Simulation summary

Ta7N9 in C2/m was studied in the RPA on the rivals' mixture (on r²SCAN's orbitals), where its energy relative to the competing phase assemblage in the random-phase approximation equals 38 meV/atom. Within the RPA on the rivals' mixture (on r²SCAN's orbitals), Ag3RhF6 in C2/m is found to have an energy relative to the competing phase assemblage in the random-phase approximation of -41 meV/atom. Within the RPA on the rivals' mixture (on r²SCAN's orbitals), WCoB in Pnma is found to have an energy relative to the competing phase assemblage in the random-phase approximation of -33 meV/atom. Within the RPA on the rivals' mixture (on r²SCAN's orbitals), antiperovskite Ni3InC is found to have an energy relative to the competing phase assemblage in the random-phase approximation of 57 meV/atom. Within the RPA on the rivals' mixture (on r²SCAN's orbitals), Ce2BiO6 in I4/mmm is found to have an energy relative to the competing phase assemblage in the random-phase approximation of 97 meV/atom. Within the RPA on the rivals' mixture (on r²SCAN's orbitals), NaHg2AlTe4 in I-42m is found to have an energy relative to the competing phase assemblage in the random-phase approximation of 27 meV/atom.